First-principles data

* SiO$_2$(101) (α-cristobalite, 4.9 single silanols/nm²), band of the O-H stretch of weakly hydrogen-bonded OH bonded to Si (one mode per cell) at the reacting site before the step O-SiMe3* + InMe3 → O-InMe2* + SiMe4 (earlier: SiMe3(NMe2) binds at O-H and loses NMe2 as HNMe2), 1.6 nm² cell: DFT (PBEsol) (remark: not checked against measurements; rough, from few k-points) in-plane infrared intensity I$_x$ + I$_y$ per cell 420 km/mol